Calculated properties

Ti4GaGeN2 (space group P-6m2), (11-20) surface, 7.5 Å film by vdW-DF3-opt1 → WF 3.68 eV
ScMnGe(10-10) surface (space group P-62m), 22.6 Å film by DFT (r2SCAN) (remark: doubtful) → WF 3.24 eV
AgCu3(110) surface (space group P4/mmm), 7.6 Å film by HSE03 → WF 4.20 eV
TiRh8, (110) film, about 11 Å thick ({100} on the underlying cubic axes), with Ru for the outermost Rh by DFT-PBEsol → WF 4.95 eV
Ba4Mg5Y (space group P4/mmm), (110) surface, 5.8 Å film by optB88-vdW → WF 1.31 eV
LuCuCoP2(100) surface (space group I-4m2), 3.8 Å film by DFT-PBEsol → WF 4.56 eV
TiTa2Ru4Al, (110)-oriented film, about 9 Å thick by DFT (r2SCAN) → WF 4.60 eV
TiNb2CN2 (space group I4/mmm), (110) surface, 6.5 Å film by hybrid DFT (HSE06) → WF 2.84 eV
MoIrAl(100) surface (space group Imma), 13.7 Å film by DFT-PBEsol → WF 5.03 eV
ZrTi2V2N5(110) surface (space group I4/mmm), 6.4 Å film by r2SCAN+rVV10 → WF 3.08 eV
μ-Nb6Ni7(10-11) surface, 12.4 Å film by DFT-PBEsol → WF 4.22 eV
LaNi2Ga, (10-10)-oriented film, about 11 Å thick (on the ordered crystal's own axes), with Ce for the outermost La by DFT (r2SCAN) (remark: doubtful) → WF 3.50 eV
InGa5TeSe5, neutral missing Ga atom (site 4 of 5) in a sheet, 36-atom cell by DFT (r2SCAN) (remark: doubtful) → WF 5.52 eV
MoPt5Cu4(110) surface (space group P4/mmm), 7.8 Å film by DFT (r2SCAN) → WF 5.09 eV
MgAg3ZnGa (space group P21/m), (100) surface, 14.8 Å film by DFT (r2SCAN) → WF 4.11 eV
NiAuSn6(11-20) surface (space group R-3), 12.7 Å film by r2SCAN+rVV10 → WF 4.37 eV